Calculated properties

[DFT-r2SCAN] Ti3WIr2 (No. 123): near-Fermi-level density of states (DOS, window half-width ≈ 0.2 eV) = 0.614 states/eV per atom
[DFT-HSE06] La2AgIn3(11-20) (No. 156), thickness t = 4.9 Å: near-Fermi-level density of states (DOS, window half-width ≈ 0.2 eV) = 0.720 states/eV per atom
[DFT-PBEsol] SrLa4Se5 (I4/mmm), (110) surface, 9.1 Å film: near-Fermi-level density of states (DOS, window half-width ≈ 0.2 eV) = 0.482 states/eV per atom
[r2SCAN+SOC] BaIrRhB2 (No. 119): near-Fermi-level density of states (DOS, window half-width ≈ 0.2 eV) = 0.219 states/eV per atom